Computed values

We ran r2SCAN+rVV10 with HSE06 band edges on a film of Pb (111) [Fm-3m] on SrMg2Sb2 (0001) [P-3m1] (remark: this method failed a lab check: a barrier's change between two metals on one substrate) and found that its electron barrier is 0.722 eV and its hole barrier is 0.572 eV.

We ran r2SCAN+rVV10 on Nb5B6 (010) [Cmmm] on Bi2Te3 (0001) [R-3m] (remark: this method failed a lab check: work of separation) and found that its work of separation is 2.42 J/m².

When Ir2Si (010) [Pnma] on CsF (110) [Fm-3m] is calculated with r2SCAN+rVV10 (remark: this method failed a lab check: work of separation), the work of separation is 0.717 J/m².

We ran r2SCAN+rVV10 on Na (110) [Im-3m] on Ag3AsSe3 (11-20) [R3c] (remark: this method failed a lab check: work of separation) and found that its work of separation is 0.952 J/m².

We ran r2SCAN+rVV10 on In (110) [I4/mmm] on Pt (111) [Fm-3m] and found that its work of separation is 3.23 J/m², its shortest distance across is 2.64 Å and its contact potential is -1.66 eV.

When Mo(110) on YF3(111) (β-YF3 structure) is calculated with r2SCAN+rVV10 with HSE06 band edges, the electron barrier is 3.67 eV.

When Lu/SiGe (100) is calculated with r2SCAN, the interface energy is -2.91 J/m².

When R-3m B6O(01-12) on Fm-3m ZrO2(110) is calculated with r2SCAN+rVV10 with HSE06 band edges, the valence offset (film less substrate) is 2.29 eV and the conduction offset (film less substrate) is 0.0949 eV.

When amorphous Ti0.9Al0.1O1.42N0.35 on GaN is calculated with r2SCAN (remark: a learned potential made the glass), the insulator density is 3.57 g/cm³ and the insulator's optical permittivity is 5.61.

When a film of NbGa3 (101) [I4/mmm] on ScTaO4 (010) [P2/c] is calculated with r2SCAN+rVV10 with HSE06 band edges (remark: this method failed a lab check: a barrier's change between two metals on one substrate), the electron barrier is 1.12 eV and the hole barrier is 4.67 eV.

We ran r2SCAN+rVV10 on NbAs2 (20-1) [C2/m] on Co (100) [Fm-3m] and found that its work of separation is 2.88 J/m², its shortest distance across is 2.28 Å and its contact potential is 0.532 eV.

We ran r2SCAN+rVV10 on Fm-3m TiN(100) on Immm CsO(011) and found that its shortest distance across is 3.44 Å and its interface dipole is 1.18 eV.

We ran r2SCAN+rVV10 on SrMg2Sb2 (0001) [P-3m1] on BaSe3 (100) [P-42_1m] and found that its work of separation is 0.871 J/m², its shortest distance across is 2.53 Å and its interface dipole is -0.672 eV.

When Sr3BiN (110) [Pm-3m] on NiSi3P4 (102) [I-42m] is calculated with r2SCAN+rVV10, the work of separation is 0.864 J/m², the shortest distance across is 3.04 Å and the interface dipole is -3.21 eV.

We ran r2SCAN with HSE06 band edges on Be/Si (110) and found that its electron barrier is 0.255 eV and its hole barrier is 0.864 eV. In the lab, Be on Si shows a Schottky barrier for electrons of 0.75 eV (lightly doped n-type, diode saturation current) and a Schottky barrier for holes of 0.56 eV (p-type).

We ran r2SCAN+rVV10 with HSE06 band edges on single-layer SnSe contacted by Td-MoTe2 (remark: this method failed a lab check: a barrier's change between two contacts, against spectra) and found that its electron barrier is 1.36 eV and its hole barrier is 0.184 eV.

When W (110)/PbWO4 (101) (scheelite type) is calculated with r2SCAN+rVV10 with HSE06 band edges, the electron barrier is 1.73 eV.

When La3AlO6 (space group Cmc2_1, No. 36) is calculated with r2SCAN, the net magnetic moment is 0.00 μB/atom.

When LaGa2 (0001) [P6/mmm] on LaZn (110) [Pm-3m] is calculated with r2SCAN+rVV10, the work of separation is 2.49 J/m², the shortest distance across is 2.63 Å and the contact potential is 1.19 eV.

When ZrB12 (110) [Fm-3m] on CoSi2 (110) [Fm-3m] is calculated with r2SCAN+rVV10, the work of separation is 3.81 J/m², the shortest distance across is 2.06 Å and the contact potential is 0.126 eV.

When Sm2O2S (01-11) [P-3m1] on TiO2 (100) [P4_2/mnm] is calculated with r2SCAN+rVV10, the work of separation is 0.786 J/m², the shortest distance across is 1.80 Å and the interface dipole is -0.878 eV.

We ran r2SCAN+rVV10 on SrCl2 (111) [Fm-3m] on Sr3Sn2O7 (100) [Cmcm] and found that its work of separation is 0.420 J/m², its shortest distance across is 2.43 Å and its interface dipole is 1.04 eV.

We ran r2SCAN+rVV10 on P42/nmc ZrO2(100) on P21 Te2O5(001) and found that its work of separation is 0.951 J/m², its shortest distance across is 2.10 Å and its interface dipole is -0.194 eV.

We ran r2SCAN+rVV10 on YCu5 (10-10) [P6/mmm] on NiSi (111) [Pnma] and found that its work of separation is 3.28 J/m², its shortest distance across is 2.33 Å and its contact potential is -1.30 eV.